Formula; Symmetry; Functional; V/N [Å³/atom]
Sr8ZnAg; Cmmm; PET-OMat-S (machine-learned potential); 45
In2Ga3As4Sb; Imm2; DFT-PBEsol; 26
InSb2Te4; C2/m; rev-vdW-DF2; 32
Ga2SeTe2; Cm; DFT-r2SCAN; 30
CsRb4CuSb2; R-3m; DFT-r2SCAN; 41
Sc2Cu4Al5Ga; Cmmm; r2SCAN+SOC; 15
MgCd3SeTe3; Pm; DFT-HSE06; 33
W2OsTe4; P-1; DFT-HSE06; 26